Calculations on Ti₂V₂Si₃Hf (Pm, no. 6) with r²SCAN yield a density of states N(E) averaged over approximately EF ± 0.2 eV of 0.697 states/eV per atom.

With SevenNet-l3i5 (machine-learned potential), we obtain for Sc4In3N7 (C2/m) (-2% uniaxial strain along [010]) a cell volume per atom of 12.1 A^3/atom.

With GGA-PBE, we obtain for TiGe (Fm-3m) a density of states N(E) averaged over approximately EF ± 0.2 eV of 0.320 states/eV per atom, a mean Fermi velocity ⟨vF⟩ of 3.498 10⁵ m/s, a ħω_p (directional average) of 2.310 eV and a direction-averaged ρλ of 34.68 10⁻¹⁶ Ω m².

With PBE0, we obtain for In₇P₆As (Cm, no. 8) a computed minimum vertical band gap of 1.887 eV.

Calculations on cubic cesium tin bromide (Pm-3m, no. 221) with GGA-PBEsol (remark: doubtful: the gap is so narrow that the bands may be inverted) yield a reciprocal of the direction-averaged inverse hole effective mass of 0.025 m_0.

With GGA-PBEsol, we obtain for the tantalum vanadium oxide TaVO₅ (I4mm, no. 107) (on the lattice of TaNbO5) (remark: doubtful: the gap is so narrow that the bands may be crossed or inverted) a computed minimum vertical band gap of 0.042 eV.

With GGA-PBEsol, we obtain for D022-TiGa₃ (I4/mmm, no. 139) a minimum optical phonon frequency ω_min at the Γ point (imaginary modes negative) of 118.8 cm⁻¹.

With LDA (VWN), we obtain for Sb2Se2Te (R-3m) (-0.5% uniaxial strain along [1-100]) (remark: doubtful: the gap is so narrow that the bands may be crossed or inverted) a computed band gap Eg of 0.07 eV.